Computed values

With DFT-PBEsol, we obtain for a neutral oxygen vacancy defect (next to 2 Zr) in ordered BaHf₀.₅Zr₀.₅O₃ in P4/mmm, No. 123 (30-atom simulation cell, with respect to the elemental phases) (remark: doubtful: it includes the strain energy of another functional's geometry) a defect formation energy of 6.71 eV.
With PET-OMat-S (machine-learned potential), we obtain for a neutral silicon vacancy defect (site 1 of 3) in Ge₄Si₃C in P3m1, No. 156 (32-atom simulation cell, with respect to the elemental phases) a defect formation energy of 2.07 eV.
With rSCAN, we obtain for a neutral tin-on-lead antisite defect in SnPbSSe in R3m, No. 160 (28-atom simulation cell, with respect to the elemental phases) (remark: doubtful: it includes the strain energy of another functional's geometry) a defect formation energy of 0.46 eV.
With SevenNet-0 (machine-learned potential), we obtain for a neutral selenium-on-tin antisite defect in HfSnS₃Se in P3m1, No. 156 (24-atom simulation cell, with respect to the elemental phases) (remark: doubtful: it includes the strain energy of another functional's geometry) a defect formation energy of 2.21 eV.
Calculations on a neutral phosphorus-on-indium antisite defect in ordered Al₀.₂₅In₀.₇₅P in P4̄3m, No. 215 (32-atom simulation cell, with respect to the elemental phases) with DFT-PBEsol (remark: doubtful: it includes the strain energy of another functional's geometry) yield a defect formation energy of 2.32 eV.
With DFT-PBEsol, we obtain for a neutral yttrium-on-iodine antisite defect in a sheet of YCI (24-atom simulation cell, with respect to the elemental phases) a defect formation energy of 4.61 eV.
With PET-OMat-S (machine-learned potential), we obtain for a neutral aluminum vacancy defect (site 3 of 3) in InGa₂Al₃N₆ in Cm, No. 8 (36-atom simulation cell, with respect to the elemental phases) a defect formation energy of 9.00 eV.
With PET-OMat-S+D3(BJ) (machine-learned potential), we obtain for neutral interstitial copper in ordered MoS₁.₅Te₀.₅ in P3m1, No. 156 (24-atom simulation cell, with respect to the elemental phases) a defect formation energy of 0.64 eV.
Calculations on a neutral selenium vacancy defect in ordered ZnS₀.₅Se₀.₅ in C222, No. 21 (biaxial ε_∥ = +0.75% in (110) ({100} in cubic indices), 32 atoms/cell, μ_i from the pure elements) with DFT-PBEsol (remark: doubtful: it includes the strain energy of another functional's geometry) yield a defect formation energy of 3.68 eV.
With DFT-PBEsol, we obtain for a neutral lithium vacancy defect in LiAg₃O₂ in Ibam, No. 72 (24-atom simulation cell, with respect to the elemental phases) a defect formation energy of 3.49 eV.
Calculations on a neutral oxygen vacancy defect (14-fold site) in In₆PtGe₂O₉ in Fm3̄m, No. 225 (36-atom simulation cell, with respect to the elemental phases) with DFT-PBE yield a defect formation energy of 3.81 eV.
With DFT-PBE, we obtain for a neutral nitrogen vacancy defect in TaN in P6₃/mmc, No. 194 (36-atom cell, N-rich growth conditions) a defect formation energy of 2.59 eV.
With DFT-PBEsol, we obtain for a neutral titanium vacancy defect (site 3 of 3) in Ti₃TaAl₈ in Imm2, No. 44 (24-atom simulation cell, with respect to the elemental phases) a defect formation energy of 2.07 eV.
With r2SCAN+D3(BJ), we obtain for a neutral aluminum vacancy defect (4-fold site) in ordered In₀.₅Ga₀.₅AlO₃ in Cm, No. 8 (30-atom simulation cell, with respect to the elemental phases) (remark: doubtful: it includes the strain energy of another functional's geometry) a defect formation energy of 12.98 eV.
Calculations on a neutral oxygen vacancy defect (next to 1 O, 2 Si and 1 Sn) in ordered Sn₀.₂₅Si₀.₇₅O₂ in Cmmm, No. 65 (24-atom simulation cell, with respect to the elemental phases) with WC (remark: doubtful: it includes the strain energy of another functional's geometry) yield a defect formation energy of 3.79 eV.
Calculations on a neutral germanium vacancy defect in beta-Ge₃N₄ (28-atom cell, Ge-rich growth conditions) with vdW-DF-cx (remark: doubtful: it includes the strain energy of another functional's geometry) yield a defect formation energy of 9.01 eV.
With DFT-PBEsol, we obtain for a neutral boron vacancy defect (site 2 of 2) in ReRuB₄ in P6̄m2, No. 187 (24-atom simulation cell, with respect to the elemental phases) a defect formation energy of 2.67 eV.
With PET-OMat-S (machine-learned potential), we obtain for a neutral germanium-on-indium antisite defect (site 2 of 3) in GeIn₃SbSe₇ in P3m1, No. 156 (36-atom simulation cell, with respect to the elemental phases) (remark: doubtful: it includes the strain energy of another functional's geometry) a defect formation energy of 1.00 eV.
With SevenNet-l3i5 (machine-learned potential), we obtain for a neutral native arsenic interstitial in ordered Ga₀.₅Al₀.₅P₀.₅As₀.₅ in Pmm2, No. 25 (32-atom simulation cell, with respect to the elemental phases) a defect formation energy of 2.65 eV.
With PBE+D3(BJ), we obtain for a neutral antimony-on-indium antisite defect in ordered Ga₀.₅In₀.₅Sb in P3m1, No. 156 (36-atom simulation cell, with respect to the elemental phases) (remark: doubtful: it includes the strain energy of another functional's geometry) a defect formation energy of 1.26 eV.
With DFT-PBEsol, we obtain for neutral interstitial lithium in cubic SrF₂ (24-atom cell, F-rich growth conditions) a defect formation energy of 2.60 eV.
Calculations on a neutral hafnium vacancy defect (site 2 of 4) in ordered Hf₀.₈Zr₀.₂N in Cm, No. 8 (30-atom simulation cell, with respect to the elemental phases) with DFT-PBEsol yield a defect formation energy of 3.33 eV.
With DFT-PBE, we obtain for a neutral fluorine vacancy defect (2-fold site) in MgF₂ in Imma, No. 74 (24-atom cell, F-rich growth conditions) a defect formation energy of 6.51 eV.
Calculations on a neutral oxygen vacancy defect in LiTi₂O₄ in I4₁/amd, No. 141 (28-atom simulation cell, with respect to the elemental phases) with DFT (r2SCAN) yield a defect formation energy of 6.32 eV.
Calculations on a neutral Se vacancy (site 3 of 3) in Mo2Se3Te in P3m1 (24-atom cell, from the pure elements) with PBE+D3(BJ) yield a defect formation energy of 3.37 eV.
Calculations on a neutral boron-on-aluminum antisite defect in AlBSb₂ in R3m, No. 160 (28-atom simulation cell, with respect to the elemental phases) with SCAN (remark: doubtful: it includes the strain energy of another functional's geometry) yield a defect formation energy of 1.04 eV.
With DFT (LDA), we obtain for a neutral Cd vacancy in a sheet of CdNiTiTe4 (28-atom cell, from the pure elements) (remark: doubtful: it includes the strain energy of another functional's geometry) a defect formation energy of 0.90 eV.
Calculations on a neutral tungsten-on-molybdenum antisite defect in ordered W₀.₅Mo₀.₅O₃ in P4mm, No. 99 (32-atom simulation cell, with respect to the elemental phases) with DFT-PBEsol (remark: doubtful) yield a defect formation energy of -0.79 eV.
Calculations on a neutral magnesium vacancy defect in ordered Mg₀.₅Cd₀.₅SnO₃ in R3, No. 146 (40-atom simulation cell, with respect to the elemental phases) with PET-OMat-S (machine-learned potential) yield a defect formation energy of 8.67 eV.
With WC, we obtain for neutral interstitial hydrogen in ordered Ge₀.₅Si₂.₅C in Amm2, No. 38 (32-atom simulation cell, with respect to the elemental phases) (remark: doubtful: it includes the strain energy of another functional's geometry) a defect formation energy of 0.93 eV.
With PET-OMat-S (machine-learned potential), we obtain for a neutral zinc-on-aluminum antisite defect in ordered ZnGa₀.₅Al₁.₅O₄ in R3̄m, No. 166 (28-atom simulation cell, with respect to the elemental phases) a defect formation energy of 5.71 eV.
Calculations on a neutral silicon vacancy defect (site 3 of 3) in TaSiC₂ in P3m1, No. 156 (36-atom simulation cell, with respect to the elemental phases) with MACE-MPA-0 (machine-learned potential) yield a defect formation energy of 3.82 eV.